Calculated properties

compound	space group	theory	result
monoclinic La4SiPS2	P2/m, no. 10	r2SCAN+rVV10	electrons per atom (filled shells, La 5d) 2.0; electrons per atom (filled shells, La 4f) 0.2; band centre from the Fermi level (filled shells, La 4f) -2.14 eV; electrons per atom (filled shells, Si 3p) 3.0; band centre from the Fermi level (filled shells, Si 3p) -1.20 eV; electrons per atom (filled shells, P 3p) 3.8
C10H14Cl2F5N3Ti	C2/c	r2SCAN+rVV10	field gradient Vzz (Ti) -3.03 ×10²¹ V/m²; field gradient's asymmetry (Ti) 0.64; quadrupole coupling size (Ti) 18.1 MHz; highest NQR line (Ti) 3.71 MHz; field gradient Vzz (Cl) 6.58 ×10²¹ V/m²; field gradient's asymmetry (Cl) 0.23
monoclinic CaCoSi2O6	C2/c, no. 15	r2SCAN+U	mean Bader basin volume (Ca) 11.7 Å³; mean Bader basin volume (Co) 9.0 Å³; mean Bader basin volume (Si) 2.8 Å³; mean Bader basin volume (O) 14.2 Å³
tetragonal La2YMgC	P4/mmm, no. 123	r²SCAN	band centre from the Fermi level (filled shells, C 2p) -1.66 eV
MgPt2Al	P4/mmm	r²SCAN	shear modulus 74.2 GPa; Young's modulus 193 GPa; Poisson ratio 0.30; density 12.2 g/cm³; hydrostatic bulk modulus 160 GPa; universal anisotropy index 0.19
tetragonal KCu2P	I41/amd, no. 141	r²SCAN	hole mass (in the ab plane) 0.37 m_e; hole mass (along c) 1.2 m_e
WRh2	Pnma	r²SCAN	electrons per atom (filled shells, W 5d) 4.8; band centre from the Fermi level (filled shells, W 5d) -3.25 eV; electrons per atom (filled shells, Rh 4d) 8.2; band centre from the Fermi level (filled shells, Rh 4d) -3.39 eV
tetragonal Mn3Pd4Ga	I4/mmm, no. 139	r²SCAN	permittivity at 633 nm (ε1) 0.12; permittivity at 633 nm (ε2) 23
tetragonal YMg4Pd2	P42/mnm, no. 136	r²SCAN	reflectance (450 nm) 58 %; reflectance (550 nm) 74 %; reflectance (633 nm) 77 %; reflectance (650 nm) 77 %
trigonal KPu2Cl6	P-31m, no. 162	r2SCAN+rVV10	volume 32.3 Å³ per atom
Sc6IrAl5	Cmmm	r²SCAN	elastic constant (C44) 83.5 GPa; elastic constant (C55) 86.6 GPa; elastic constant (C66) 13.4 GPa
cubic NiPS	P213, no. 198	r²SCAN	plasma frequency 2.91 eV; rms Fermi velocity 2.96 ×10⁵ m/s; resistivity times mean free path 19.3 ×10⁻¹⁶ Ω m²; spin polarisation of current 19 %
monoclinic RbTlSnSe3	C2/m, no. 12	r2SCAN+rVV10	mean Bader charge (Rb) 0.81 e; mean Bader charge (Tl) 0.60 e; mean Bader charge (Sn) 1.24 e; mean Bader charge (Se) -0.89 e
cubic K2LaReO6	Fm-3m, no. 225	r²SCAN	mean Bader basin volume (K) 18.6 Å³; mean Bader basin volume (La) 18.4 Å³; mean Bader basin volume (Re) 8.5 Å³; mean Bader basin volume (O) 15.1 Å³
hexagonal Ti3Rh2Zn3	P-62m, no. 189	r²SCAN	shear modulus 55.0 GPa; Young's modulus 146 GPa; Poisson ratio 0.33; density 7.35 g/cm³; hydrostatic bulk modulus 141 GPa; universal anisotropy index 0.04
monoclinic MgTi2Pd8	C2/m, no. 12	r²SCAN	states at the Fermi level per eV per atom of its element (Ti 3d) 1.30; states at the Fermi level per eV per atom of its element (Pd 4d) 0.27